Within r²SCAN, AgNaO (I4/mmm, #139) is found to have a computed least direct gap of 1.76 eV.
Lu$_{3}$O$_{7}$Ta (C222$_{1}$, #20) was studied in r²SCANh, where its computed least direct gap equals 4.94 eV, its computed band gap with spin-orbit coupling equals 4.71 eV, its density equals 9.71 g/cm³ and its energy above competing phases equals 11 meV/atom.
Within r²SCAN+D4, C3H6S3 (Pmn21) is found to have a computed least direct gap of 4.01 eV.
Within HSE, F$_{5}$RbSbTl (Cm, #8) is found to have a computed least direct gap of 4.67 eV.
Within r²SCAN+U, Cr2WO6 (P312) is found to have a computed least direct gap of 1.78 eV.
Within HSE, BH$_{6}$KMg (Cm, #8) is found to have a computed least direct gap of 4.58 eV, a density of 1.36 g/cm³ and an energy above competing phases of 93 meV/atom.
Within HSE06+D3, γ′-GaSe is found to have a computed least direct gap of 1.67 eV, a density of 5.19 g/cm³ and an energy above competing phases of -85 meV/atom. As measured, GaSe (hexagonal (lamellar)) has a density of 5.01 g/cm³. As measured, GaSe (ε, P-6m2) has a smallest direct gap of 2.03 eV (single crystal, 300 K, from excitonic lineshape fit to absorption edge, E perpendicular to c, optical absorption).
Within r²SCANh, Cu2GaAlS4 (P-4m2) is found to have a computed least direct gap of 2.04 eV and a density of 3.96 g/cm³.